We ran PBEsol on rhombohedral LaCo3B4O12 (space group R32, no. 155) (biaxial ε∥ = +1%, (0001) plane) and found that its conduction-band effective mass is 1.73 m0.